Simulation summary

Formula & Symmetry & Functional & Result \\
\hline
IrSbS & Pbca & r2SCAN & first-neighbor distance r(Ir–S) 2.43 Å; first-neighbor distance r(Sb–S) 2.52 Å \\
monoclinic Hg$_2$Na$_2$PoO$_6$ & C2/m & r2SCAN & first-neighbor distance r(Po–O) 1.97 Å; first-neighbor distance r(Hg–O) 2.02 Å; first-neighbor distance r(Na–O) 2.37 Å \\
tetragonal SnMnO$_4$ & I-4m2 & r2SCAN+U & first-neighbor distance r(Mn–O) 1.88 Å; first-neighbor distance r(Sn–O) 2.00 Å \\
tetragonal BiAu$_4$Mg$_5$ & P4/mmm & r2SCAN & first-neighbor distance r(Mg–Au) 2.81 Å; nearest-neighbour Bi–Bi distance 3.32 Å \\